DFT results

* low-density amorphous structure of InGaZnO4 at 5.53 grams per cubic centimetre, O atom (bonded to 1 In and 3 Zn at 1.90 to 2.20 Å), defect-free quenched configuration #5: r²SCAN with semicore states (remark: such values missed their lab check; a learned potential made the glass) C_Q(¹⁷O) 2.76 MHz